Computed values

We ran OFR2 on tetragonal ordered AlP$_{0.75}$As$_{0.25}$ [P$\bar{4}$m2] and found that its enthalpy of formation is -0.6 eV atom⁻¹.